r²SCAN gives Ti2MoZr6N3 (space group C2/m, monoclinic) an average distance between Mo and its 2 nearest neighbours of 2.060 Å and an average distance between Ti and its 2 nearest neighbours of 1.996 Å.